First-principles data

compound & space group & method & Hill-averaged shear modulus GH [GPa] & Young's modulus (Voigt–Reuss–Hill average) [GPa] & elastic stiffness coefficient c11 [GPa] & elastic stiffness coefficient c12 [GPa] & elastic stiffness coefficient c13 [GPa] & elastic stiffness coefficient c33 [GPa] \\
\hline
Ge3Si5 & P-4m2 & PET-OMAD-S (machine-learned potential) & 47.40 & 118.7 & 150.2 & 32.15 & 56.94 & 124.7 \\